{"formula": "α-BaSn(PO4)2", "case": "chlorine on the oxygen site, 4i site at (0.31, 0, 0.88)", "xc": "r²SCAN with HSE06 band edges", "ZPL energy for hole capture by the -1 charge state [eV]": 4.01, "relaxation energy E_rel (hole capture, initial charge -1) [eV]": 1.73, "average phonon energy for hole capture in charge state -1 [meV]": 61, "lower bound on the Huang–Rhys factor S for hole capture in charge state -1": 28.4, "classical NMP hole-capture barrier (initial charge state -1) [eV]": 0.75, "E_em (radiative h⁺ capture, initial charge -1) [eV]": 2.28}
{"formula": "columbite ferrous niobate", "case": "oxygen vacancy hopping, ion charge: -2, path: the easiest that leads in all three directions", "xc": "r²SCAN+U on a learned potential's paths", "3D migration barrier [eV]": 1.53}
{"formula": "RbI", "case": "I migration by the vacancy mechanism, rock-salt, charge +1", "xc": "RPA+ on HSE06's orbitals", "1NN hop barrier (d = 5.23 Å) [eV]": 0.66}
{"formula": "sulvanite copper niobium sulfide", "sg": "P-43m", "case": "neutral niobium vacancy, Nb-rich limit", "xc": "r2SCAN", "E_f (unrelaxed) [eV]": 7.29, "net magnetic moment change Δμ [μ_B]": 1}
{"formula": "Cu2Mn3O8 (110)", "sg": "C2/m", "case": "terminated by O over O and Cu, from the bulk band edges", "xc": "r²SCAN+U", "IP [eV]": 6.79}
{"formula": "monoclinic HfO2", "sg": "P21/c", "case": "N on O's site", "xc": "HSE06", "remark": "shallow levels aren't counted", "most negative stable charge state [e]": -1}
{"formula": "WMoFeB2 (011)", "sg": "Imm2", "case": "terminated by half a layer of Fe over MoB and, on the other side, terminated by half a layer of Fe over WB", "xc": "r2SCAN", "γ_avg [J m⁻²]": 3.53, "mean tensile surface stress τ (in-plane average) [N/m]": 3.2}
{"formula": "Cs3YF6 (110)", "sg": "I4/mmm", "case": "terminated by half a layer of Cs over 2 F", "xc": "r2SCAN", "mean in-plane tensile surface stress [N/m]": -0.2}